Calculated properties

LAK on r²SCAN geometries run on a-In-Ga-O (cation ratio In:Ga = 1:2), O atom (bonded to 2 Ga; to 1 In and 2 Ga without the defect; 1.55 Å from the defect) at interstitial H (charge -1; as a hydroxyl; nearest metals Ga at 2.4 Å, Ga at 2.5 Å, Ga at 2.5 Å, In at 2.9 Å and Ga at 3.2 Å) (remark: such values missed their lab check; a learned potential made the glass; metals trap two of the electrons, and in HSE06 such forms are almost never as stable as charge +1) finished: ¹⁷O C_Q = 3.96 MHz
rev-vdW-DF2//r²SCAN+rVV10 run on Ge(110), each top Ge atom capped by one H, after adsorption of 2.9 HCl nm⁻², surface unit cell of 1.36 nm² (remark: a rebuilt layer, which a real surface needn't reach; r2SCAN+rVV10 missed its lab check on level shifts) finished: change in vacuum level on surface modification, aligned to the potential in the slab interior = 0.71 eV
r²SCAN+rVV10 run on NH₂ adsorbate on a clean NiO(100) substrate, 0.73 intact molecules per nm² (remark: not checked against measurements; no Hubbard U) finished: adsorption energy E_ads (negative = exothermic) = -1.42 eV
PBEsol on r²SCAN geometries run on MoC (P6̄m2), beryllium diffusing by the vacancy mechanism, occupying the Mo lattice site, associated with a missing Mo atom (remark: not checked against measurements) finished: Eb(solute–vacancy), with Eb > 0 for attraction = 0.28 eV
DFT (r2SCAN) run on Si₂N₂O (Cmc2₁), nitrogen–aluminum defect pair (N_O–Al_Si), most stable configuration of each charge state (remark: the pair may not be bound; the supercell may bias an open shell's anisotropy; not checked against measurements) finished: dE_f/dε_∥ ((001) biaxial strain, tension positive, charge state -1, EF = E_VBM) = -193 meV/%, dE_f/dε (uniaxial stress ∥ [100], tensile ε > 0, q = -1, EF = E_VBM) = -92 meV/%
RPBE//rev-vdW-DF2 run on the reaction AlH3(N(CH3)3)* → AlH3* + N(CH3)3* on Ir(111) precovered with 2.5 Me-amd per nm², 1.61 nm² cell, Me-amd: N,N'-dimethylacetamidinate (remark: it may split as it lands; the barrier may be too high, as the path starts above the reactants' lowest state) finished: activation energy from the adsorbed reactant = 2.07 eV
r²SCAN+rVV10 run on non-centrosymmetric orthorhombic Pca21 HfO₂ co-substituted with N on 1.56% of the anion positions and H on 1.56% of the anion positions, stress: 0, cell: Hf₃₂O₆₂NH, polarization reversal path: lowest found without constraints, formula units switched: 32 finished: volume per cation at the transition state = 32.90 Å^3, computed bandgap (at the transition state) = 4.42 eV
HSE06 on r²SCAN geometries run on ZnTe (space group F-43m) doped with 5.6×10²⁰ cm⁻³ Br occupying 3.12% of the Te sublattice, periodic doping, neutral charge state, lattice vectors held at pristine r2SCAN+rVV10 values, SOC off (remark: not checked against measurements) finished: free electrons per dopant = 1, computed intrinsic band gap of the host material = 2.286 eV
ωB97M-V/C-PCM//B3LYP-D4 run on aqueous reaction S(O)2(OH)(OOH) + H14Si9 (SMILES [SiH2]1[SiH]2[SiH2][SiH]3[SiH2][SiH]1[SiH2][SiH]3[SiH2]2) → H2SO4 + H14OSi9 (SMILES O[Si]12[SiH2][SiH]3[SiH2][SiH]([SiH2][SiH]1[SiH2]3)[SiH2]2), 1 M undissociated species in pure water, implicit solvent only (remark: checked against only a few measurements) finished: Gibbs free energy of reaction at 25 °C = -413.2 kJ mol⁻¹
hybrid DFT (HSE06) run on oxygen vacancy (V_O) in the vicinity of the HfSiO₄/Si(001) interface, 0.8 Å deep in a-HfSiO₄ from interface 1 with the top (001) surface of Si, 2-fold Si-coordinated site (remark: one site in one model) finished: M_tot (spin) for charge state +2 = 0.00 μB, shortest Si-Si distance across the vacancy in charge state +2 = 4.71 Å
LC-ωPBE-D3(BJ)/SMD//B3LYP-D4 with no outer waters and a literature proton hydration energy run on acid dissociation [Hf(C₆H₄O₂)₂(H₂O)₃] ⇌ [Hf(C₆H₄O₂)₂(OH)(H₂O)₂]⁻ + H⁺ in water, ligand, in any protonation state: catecholate (remark: the same calculation in ωB97M-V/SMD missed its lab check; the method's mean absolute error on like measurements is 4.1 log units) finished: −log₁₀ Ka (T = 25 °C) = 4.7
HISS run on InGaZnO₄ (P2/m), vacancy–zinc defect pair (V_Ga–Zn_Ga), cation-ordered cell, M = 4 μB at charge +2, M = 3 μB at charge +1 (remark: the same atoms are lower as another defect; such values missed their lab check) finished: luminescence band width at 0 K for capture of an electron by the defect with charge +2 = 0.45 eV
TASK on r²SCAN+rVV10 geometries run on 2H-stacked MoS₂ (P63/mmc) in which nitrogen substitutes for 1.56% of the sulfur atoms (impurity density 5.8×10²⁰ cm⁻³), layered crystal in bulk form, neutral dopant superlattice, r2SCAN+rVV10 cell parameters of the undoped host, SOC excluded (remark: the same calculation in HSE06 missed its lab check) finished: optical m* (undoped host, RBA, same hole density p) = 0.811 m_e, rigid-band unscreened plasma energy of the pristine host at equal hole density = 0.990 eV
rev-vdW-DF2 run on decomposition of surface-bound H₂O to surface-bound OH and H on Ru(101̄5) with 5.9 coadsorbed C₂H₅ per nm², 1.35 nm² surface supercell (remark: not checked against measurements; the layer rearranges into a lower form than its reference; the layer has a lower arrangement that the search missed; the search may have missed a lower arrangement of the layer) finished: reaction energy for separately adsorbed reactants and products = -0.64 eV
HSE06 on r²SCAN geometries run on amorphous In-Ga-Zn-O (In:Ga:Zn = 2:3:1), Zn atom (bonded to 4 O; 2.28 Å from the defect) at interstitial H (charge -1; as a hydroxyl; nearest metals Zn at 2.3 Å, Zn at 2.4 Å, Ga at 2.5 Å, Ga at 2.6 Å and Zn at 2.7 Å) (remark: such values missed their lab check; a learned potential made the glass; metals trap two of the electrons, and in HSE06 such forms are almost never as stable as charge +1) finished: ⁶⁷Zn NQCC (C_Q) = -15.0 MHz
LAK on r²SCAN+rVV10 geometries run on 2H-WSe2 (P63/mmc) with Re on 12.5% of the W sites (2.0×10²¹ cm⁻³), bulk layered crystal, periodic array of neutral dopants, at the undoped r2SCAN+rVV10 lattice, site symmetry mm2, no spin-orbit coupling (remark: not checked against measurements; another form is close in energy, and other methods may prefer it; its carriers are neither clearly free nor bound) finished: energy of the conduction valley at 0.25 along K→H above the CBM, undoped host = 0.263 eV, Ev − Ev,K (undoped host) = 0.223 eV, change on doping in the depth of the valence valley at K below the valence band edge = -0.115 eV
r²SCAN+rVV10 run on wurtzite CdSe (P63mc), interstitial Mn finished: manganese Bader net charge at a total defect charge of +2 = 1.15 e, manganese Bader net charge at a total defect charge of +1 = 0.97 e
HISS run on interstitial H near the interface of amorphous ZrO2 on amorphous Al2O3, 4.7 Å into the amorphous Al2O3 from interface 2, bonded to 1 O at charge +1, bonded to 2 Al at charge -1 (remark: one site in one model; one charge is only metastable; its depth differs with its charge; the same calculation in HSE06 missed its lab check) finished: +1/0 CTL referenced to the VBM of amorphous ZrO₂ = 6.16 eV
r²SCAN with semicore states run on a-Ga-Zn-O (cation ratio Ga:Zn = 5:1), Ga atom (bonded to 5 O at 1.91 to 1.98 Å), quenched, defect-free, sample ID 7 (remark: such values missed their lab check; a learned potential made the glass) finished: nuclear quadrupole coupling constant C_Q of ⁷¹Ga = 22.8 MHz
DFT (r2SCAN) run on amorphous In₂O₃ (a-In₂O₃), O atom (bonded to 4 In; 3.00 Å from the defect) at an O vacancy (charge +2; the missing O was bonded to 3 In; nearest metals In at 2.1 Å, In at 2.2 Å, In at 2.4 Å, In at 2.8 Å and In at 3.3 Å) (remark: such values missed their lab check; a learned potential made the glass; the sign means little, as η is near 1) finished: ¹⁷O C_Q = 2.64 MHz, EFG tensor asymmetry = 0.93
LAK with a full core hole on r²SCAN geometries run on a-In-Zn-O (cation ratio In:Zn = 5:1), O atom (neighbours Zn at 1.95 Å (which has 5 O), Zn at 2.04 Å (5 O), In at 2.18 Å (5 O), In at 2.24 Å (6 O)), quenched configuration 5, free of defects, after an energy-lowering rearrangement, broadening width 1 eV, measured ZnO peak used as the energy calibration standard (remark: such values missed their lab check; a learned potential made the glass) finished: O K-edge XANES onset energy at σ = 0.25 Mb = 532.06 eV, absorption-weighted mean photon energy ⟨E⟩ at the O K edge from 528 to 548 eV = 538.19 eV, position of the 1st of 3 absorption peaks at the O K edge = 534.7 eV, absorption peak position E_peak at the O K edge (peak 2 of 3) = 537.3 eV, O K-edge absorption peak energy (3rd of 3 peaks) = 546.3 eV
r²SCAN with semicore states run on a-In-Zn-O (cation ratio In:Zn = 2:1), O atom (bonded to 3 In and 1 Zn at 2.06 to 2.25 Å), quenched, defect-free, sample ID 8 (remark: such values missed their lab check; a learned potential made the glass) finished: ¹⁷O C_Q = 1.59 MHz
DD-PBE0 on HSE06 geometries run on C (Fd-3m), S on C's site next to S on C's site, charge +1, spin 1/2, about C2h symmetry, nucleus: C with 4 C at 1.53 to 1.57 Å, 2.55 Å from the atom with the most spin, mean of 4 alike finished: isotropic ¹³C hyperfine coupling constant = 6.79 MHz, b(¹³C) (where A∥ = a + 2b) = 0.69 MHz, Voronoi spin population of the atom = 0.004 electrons
r²SCAN with semicore states run on a-In-Zn-O (cation ratio In:Zn = 1:2), O atom (bonded to 1 In and 3 Zn at 2.00 to 2.17 Å), quenched, defect-free, sample ID 4 (remark: such values missed their lab check; a learned potential made the glass; the sign means little, as η is near 1) finished: ¹⁷O C_Q = -2.20 MHz